Computed values

With HSE, we obtain for CsCuF4 (space group P-62m) a magnetic moment of 0.0 μB per atom.
With r2SCAN+rVV10, we obtain for Tl2Pt3S4 (space group No. 166) a magnetic moment of 0.0 μB per atom.